First-principles data

When Y2Te2S (P-4m2) is calculated with r2SCAN+rVV10, the cell volume per atom is 28.0 Å^3/atom.